DFT results

Task: estimate the r²SCAN result for a neutral N vacancy in Mn3TiN4 [I4/mmm, #139].
Answer: change of the net moment by a vacancy 0.22 μB

Task: estimate the GGA-PBEsol result for the (0001) surface of Au4Ti11N8 [R-3m].
Answer: work function 4.4 eV

Task: estimate the r²SCAN result for the Ho2AlGe2 (110) surface [Immm, #71].
Answer: surface energy 1.1 J/m2

Task: estimate the r²SCAN result for Pt4Ga3Ge5 [P-43m, #215].
Answer: bulk modulus 133 GPa

Q: What does GGA-PBEsol give for ScZr6TaN8 [Fm-3m, #225]?
A: The formation energy is -1.9 eV/atom.

Task: estimate the r2SCAN+rVV10 result for Bi12SnO19 [R3, #146].
Answer: bulk modulus 49 GPa

Task: estimate the r²SCAN result for CsZr3Ta6N12 [P31m, #157] (non-spin-polarized).
Answer: calculated band gap 0.0 eV

Q: What does r2SCAN+D3 give for Ta2SbSe2 [P21/m, #11]?
A: The volume is 21 Å³/atom.

Q: What does r2SCAN+rVV10 give for Bi12Se19 [R-3m, #166]?
A: The formation energy is -0.4 eV/atom.

Q: What does r²SCAN give for ZrVZn4 [F-43m]?
A: The volume is 15 Å³/atom.

Q: What does r2SCAN+rVV10 give for YAgTe2 [P-421m]?
A: The shear modulus is 23 GPa and the Young's modulus is 59 GPa.

Task: estimate the r²SCAN result for a neutral N vacancy in Y5Zr3N8 [R-3m] (N-rich).
Answer: formation energy 4.2 eV

Task: estimate the r²SCAN result for the Pt3Ru2IrO12 (010) surface [Cmmm, #65] (slab: large).
Answer: adsorption energy of NH3 by r2SCAN -2.08 eV

Task: estimate the r²SCAN result for Y3N5 [P4/mmm, #123].
Answer: magnetic moment 0.0 μB/atom

Q: What does HSE give for MoTe2OF5 [P-1, #2]?
A: The calculated least direct gap is 1.67 eV.

Q: What does r2SCAN+rVV10 give for Gd3IrTe2 [I4/mmm, #139]?
A: The magnetic moment is 0.0 μB/atom.

Task: estimate the HSE result for CsLiO [Pnma, #62].
Answer: magnetic moment 0.0 μB/atom

Q: What does r²SCAN give for Li2CuVS4 [I-42m, #121]?
A: The formation energy is -1.0 eV/atom.

Task: estimate the r2SCAN+rVV10 result for Ca2IrCu [R3m, #160].
Answer: formation energy -0.2 eV/atom

Q: What does r2SCAN+rVV10 give for the (0001) surface of ZnReSbO7 [P-3]?
A: The semilocal ionisation energy is 9.38 eV and the semilocal electron affinity is 6.13 eV.

Q: What does r²SCAN give for MgPt4Ga [I4/mmm]?
A: The volume is 15 Å³/atom.

Task: estimate the HSE06+D3 result for ordered Hg0.2Cd0.8S [R3m, #160].
Answer: volume 25 Å³/atom

Q: What does r2SCAN+rVV10 give for 2H-MoSeS [P63mc]?
A: The volume is 19 Å³/atom.

Q: What does r2SCAN, against HSE06's band edges give for interstitial H in wurtzite BAs?
A: The defect's donor level, below the conduction-band bottom is 1.46 eV, the defect's acceptor level, above the valence-band top is 0.53 eV, the defect's deepest level, from the nearer band edge is 0.53 eV and the formation energy of interstitial H⁺ at the valence-band top is 2.69 eV.